Calculated properties

PBEsol at r2SCAN's lattice gives interstitial hydrogen paired with a substitutional carbon atom in elemental silicon-I (charge -1, C3v symmetry, local vibrational mode: the 3rd highest of 4, 2-fold degenerate) a harmonic wavenumber (64-site cell, one k-point) of 668 cm-1.